InGaZnO4 (amorphous, low density, 5.53 g/cm³), Ga atom (bonded to 4 O; 3.70 Å from the defect) at interstitial H (charge -1; as H on metal; nearest metals Ga at 1.5 Å, Ga at 2.5 Å, Ga at 2.6 Å, Zn at 3.2 Å and Ga at 3.4 Å)
functional: r2SCAN
remark: not checked against measurements; a learned potential made the glass; usually not the lowest form at this charge; includes a lasting rearrangement of the glass; without the cell's charged background, about 0.2 eV higher per unit of positive charge; with the core hole its sign may differ
initial-state Ga 1s core-level shift (CLS) from the mean Ga binding energy in the defect-free film: -0.36 eV
initial-state Ga 1s core-level binding energy shift relative to the same atom in the defect-free structure: -0.58 eV